[DD-PBE0 on HSE06 geometries] 4H-SiC (P63mc), C on Si's site next to C on Si's site, 4H polytype, charge +1, spin 1/2, on the quasi-cubic site of Si and the quasi-cubic site of Si, about C1 symmetry, nucleus: Si with 4 C at 1.87 to 1.90 Å, 1.9 Å from the atom with the most spin (remark: the isotropic part lacks core polarization): A_iso(²⁹Si) = 31.2 MHz, ²⁹Si anisotropic hyperfine parameter b (with A∥ = a + 2b) = 0.69 MHz
[r2SCAN on HSE06 geometries] elemental silicon-I, point defect Cl_{Si}, charge 0, spin 1/2, about C1 symmetry, nucleus: Si with 3 Si at 2.31 Å, 4.35 Å from the atom with the most spin (remark: may be spin-contaminated; rough, as it's sensitive to the k-mesh; the isotropic part lacks core polarization): A_iso(²⁹Si) = 134 MHz, ²⁹Si anisotropic hyperfine parameter b (with A∥ = a + 2b) = 42.2 MHz